Computed values

r²SCAN gives FePt3 (#194) an abs. cross section per particle volume (small sphere in water, 400–700 nm) of 9.9 μm²/μm³ and an abs. cross section per particle volume (small sphere in water, 700–1350 nm) of 3.6 μm²/μm³. r²SCAN predicts that Cu2AgAu9 (#123) has an abs. cross section per particle volume (small sphere in water, 400–700 nm) of 31 μm²/μm³ and an abs. cross section per particle volume (small sphere in water, 700–1350 nm) of 0.88 μm²/μm³. r²SCAN gives Ti2VMo6 (#12) a C11 of 290 GPa, a C12 of 164 GPa, a C13 of 193 GPa, a C22 of 314 GPa, a C23 of 178 GPa and a C33 of 298 GPa. Measurements on BaSe (Fm-3m) find a band gap of 3.7 eV. GW (G₀W₀@r²SCAN) predicts that rocksalt barium monoselenide has a computed bandgap of 3.58 eV.